{"compound": "Cu5Sc3In2O10", "space_group": "C2/m", "method": "DFT-r2SCAN", "theoretical density [g cm⁻³]": 5.32, "formation energy ΔE_cp relative to the most competing phases [meV per atom]": 36, "crystal binding energy relative to isolated atoms [eV per atom]": 5.29}
{"compound": "NaBiSiO5", "space_group": "Pnma", "method": "DFT-r2SCAN", "theoretical density [g cm⁻³]": 5.37, "formation energy ΔE_cp relative to the most competing phases [meV per atom]": 92, "crystal binding energy relative to isolated atoms [eV per atom]": 4.65}
{"compound": "LuSc2P3", "space_group": "P-3m1", "method": "DFT-r2SCAN", "theoretical density [g cm⁻³]": 5.07, "formation energy ΔE_cp relative to the most competing phases [meV per atom]": 6, "crystal binding energy relative to isolated atoms [eV per atom]": 5.48, "density of states at the Fermi energy [per eV per atom]": 0.10}
{"compound": "K2Ir3Sb3", "space_group": "P63/mcm", "method": "r2SCAN+rVV10", "theoretical density [g cm⁻³]": 6.90, "crystal binding energy relative to isolated atoms [eV per atom]": 4.18}
{"compound": "CuZr2O5", "space_group": "P21/c", "method": "r2SCAN+U+rVV10", "theoretical density [g cm⁻³]": 5.95}
{"compound": "HoCo2In", "space_group": "Pmma", "method": "DFT-r2SCAN", "theoretical density [g cm⁻³]": 9.25, "formation energy ΔE_cp relative to the most competing phases [meV per atom]": 4, "density of states at the Fermi energy [per eV per atom]": 0.53}
{"compound": "Rh2CuGa4", "space_group": "R3m", "system": "no spin", "method": "DFT-r2SCAN", "theoretical density [g cm⁻³]": 8.85, "crystal binding energy relative to isolated atoms [eV per atom]": 4.20, "density of states at the Fermi energy [per eV per atom]": 0.31}
{"compound": "Cs3Li2GeAsP2", "space_group": "C2/m", "method": "rev-vdW-DF2", "theoretical density [g cm⁻³]": 4.13, "formation energy ΔE_cp relative to the most competing phases [meV per atom]": 4}
{"compound": "CsNbWO5F2", "space_group": "P1", "method": "r2SCAN+rVV10", "theoretical density [g cm⁻³]": 5.56, "crystal binding energy relative to isolated atoms [eV per atom]": 6.03}
{"compound": "NbMnCo2Sb2", "space_group": "I-42d", "method": "DFT-r2SCAN", "theoretical density [g cm⁻³]": 8.22, "formation energy ΔE_cp relative to the most competing phases [meV per atom]": -1, "crystal binding energy relative to isolated atoms [eV per atom]": 4.33, "density of states at the Fermi energy [per eV per atom]": 0.38}
{"compound": "Sc7B2N5H2", "space_group": "R3m", "method": "DFT-r2SCAN", "theoretical density [g cm⁻³]": 3.98, "formation energy ΔE_cp relative to the most competing phases [meV per atom]": 17, "crystal binding energy relative to isolated atoms [eV per atom]": 5.98, "density of states at the Fermi energy [per eV per atom]": 0.18}
{"compound": "LiScHf5Zr14O39", "space_group": "P1", "method": "DFT-r2SCAN", "theoretical density [g cm⁻³]": 6.71, "formation energy ΔE_cp relative to the most competing phases [meV per atom]": 37, "crystal binding energy relative to isolated atoms [eV per atom]": 7.46}
{"compound": "ZnO2", "space_group": "Pa-3", "method": "DFT-r2SCAN", "theoretical density [g cm⁻³]": 5.59, "formation energy ΔE_cp relative to the most competing phases [meV per atom]": 213, "crystal binding energy relative to isolated atoms [eV per atom]": 3.27, "lab value": "density = 5.5 g/cm³"}
{"compound": "La3CoSi5", "space_group": "R32", "method": "revTPSS", "theoretical density [g cm⁻³]": 5.51, "density of states at the Fermi energy [per eV per atom]": 0.59}
{"compound": "Mg7Zn5O12", "space_group": "P4/mmm", "method": "DFT-r2SCAN", "theoretical density [g cm⁻³]": 5.03, "formation energy ΔE_cp relative to the most competing phases [meV per atom]": 40, "crystal binding energy relative to isolated atoms [eV per atom]": 4.60}
{"compound": "Sc4SbS3", "space_group": "P63/mmc", "method": "DFT-r2SCAN", "theoretical density [g cm⁻³]": 4.26, "formation energy ΔE_cp relative to the most competing phases [meV per atom]": 38, "crystal binding energy relative to isolated atoms [eV per atom]": 5.28, "density of states at the Fermi energy [per eV per atom]": 0.55}